rev-vdW-DF2 predicts that a neutral silver-on-scandium antisite in tetragonal Ag2 Sb1 Sc1 (space group P4/mmm) (32 atoms/cell) has a density of states within about 0.4 eV of the Fermi energy of 0.380 states/eV per atom.
SOGGA predicts that a substitutional indium impurity at the germanium site (site 1 of 4) in tetragonal C2 Ge3 (space group I-4m2) (16.7% In-doped) has a density of states within about 0.4 eV of the Fermi energy of 0.162 states/eV per atom.